single Cu adatom at an A-type step on Cu(111) with Ti in every other edge site | PBEsol (remark: the added element's arrangement is assumed) | closest Cu contact distance at the base of the step 2.34 Å | Bader charge at the step's foot -0.17 e | Hirshfeld local magnetic moment magnitude at the bottom of the step 0.00 μB